First-principles data

compound & symmetry & case & theory & remark & result \\
\hline
gaseous CoF4 & - & name: cobalt tetrafluoride & CCSD(T)//ωB97X-D3(BJ) & not checked against measurements & vertical ionization energy 14.87 eV \\
uncovered (111) face of CoSi2 with a terminal silicon–cobalt–silicon trilayer & - & surface Si atom (bonded to 3 Co, and to N of the adsorbate; 0.2 Å above the adsorbate-free surface's top heavy atom) beside intact adsorbed SiH2(NHtBu)2, surface coverage 0.91 nm⁻² & r2SCAN ΔSCF on r2SCAN+rVV10 geometries & its lab check passed, but had no case like this; at best metastable, as a reacted form is lower & core-level Si 2p3/2 binding energy (from the Fermi level, calibrated to one measured line) 99.37 eV; core-level Si 2p3/2 binding-energy shift (relative to the substrate's own line) -0.02 eV; initial-state part of the Si 2p3/2 shift (relative to the substrate's own line) 0.18 eV; final-state (screening) part of the Si 2p3/2 shift (relative to the substrate's own line) -0.20 eV \\
TiN & Fm-3m & large monolayer island on the (100) surface, unreconstructed, Wulff shape at 0 K from the step along [010] and the step along [011] & PBEsol & the same calculation in r2SCAN+rVV10 missed its lab check & ratio of the island's greatest width to its least 1.41; share of the island's perimeter (taken by the step along [010]) 100 %; share of the island's perimeter (taken by the step along [011]) 0.0 % \\
amorphous 2:1:2 indium-gallium-zinc oxide & - & O atom (bonded to 2 In, 1 Ga and 1 Zn; 3.32 Å from the defect) at an O vacancy (charge +2; the missing O was bonded to 1 In and 2 Ga; nearest metals Ga at 2.6 Å, In at 2.7 Å, Ga at 2.8 Å, Zn at 3.3 Å and Ga at 3.3 Å) & r²SCAN & not checked against measurements; a learned potential made the glass; without the cell's charged background, about 0.2 eV higher per unit of positive charge; with the core hole its sign may differ & initial-state O 1s binding-energy shift (relative to its element's mean in the defect-free film) 0.37 eV; initial-state O 1s binding-energy shift (relative to the same atom without the defect) -0.03 eV \\